First-principles data

We ran MACE-MPA-0 (machine-learned potential) on Ge4Sn2STe5 in P3m1 and found that its lowest optical phonon at the zone centre (negative if imaginary) is 22.37 cm⁻¹.